Computed values

| crystal | space group | functional | unscreened plasma energy of free electrons [eV] | least unscreened plasma energy over polarisations [eV] | plasmonic quality −ε1/ε2 at 633 nm | sunlight absorbed by an opaque piece [%] | daylight through a 10 nm film [%] | width of hyperbolic range [eV] |
|---|---|---|---|---|---|---|---|---|
| CuAu5Bi | P4/mmm, tetragonal | DFT (r2SCAN) | 6.59 | 6.23 | 0.91 | 25 | 28 | 0.00 |